| compound | case | theory | remark | result |
|---|---|---|---|---|
| hydrogen interstitial (H_i) in a-In-Sn-Zn-O with In:Sn:Zn = 3:1:2 | mean over sites | DD-PBE0 | a learned potential made the glass; not checked against measurements; leaves out levels buried in the valence band, so may be too shallow; some of its traps are shallow in r2SCAN, and may ionise in a larger cell | filled Kohn-Sham defect level relative to the conduction band minimum (charge -1, as a hydroxyl beside two trapped electrons) -1.36 eV |
| O-site vacancy in 1:1 Ga:Sn amorphous oxide (cation atomic ratio) | mean over sites | r²SCAN | a learned potential made the glass; probably too shallow; leaves out levels buried in the valence band, so may be too shallow; some of its traps are shallow in r2SCAN, and may ionise in a larger cell | filled Kohn-Sham defect level relative to the conduction band minimum (charge 0) -1.06 eV |
| O-site vacancy in 2:1 In:Al amorphous oxide (cation atomic ratio) | mean over sites | DD-PBE0 | a learned potential made the glass; leaves out levels buried in the valence band, so may be too shallow; some of its traps are shallow in r2SCAN, and may ionise in a larger cell | filled Kohn-Sham defect level relative to the conduction band minimum (charge 0) -1.93 eV |
| O-site vacancy in 5:1 In:Ge amorphous oxide (cation atomic ratio) | mean over 5 sites with 3 In around the O site | HSE | a learned potential made the glass; probably too shallow; leaves out levels buried in the valence band; some of its traps are shallow in r2SCAN, and may ionise in a larger cell | filled Kohn-Sham defect level relative to the conduction band minimum (charge 0) -1.05 eV |